{"formula": "rhombohedral SnZnSeTe", "sg": "R3m, no. 160", "xc": "DFT (LDA)", "remark": "doubtful: it includes the strain energy of another functional's geometry", "ΔE_f [eV per atom]": -0.2}
{"formula": "tetragonal Cu₂CdGeTe₄", "sg": "I4̄2m, no. 121", "xc": "DFT-PBEsol", "ΔE_f [eV per atom]": -0.1}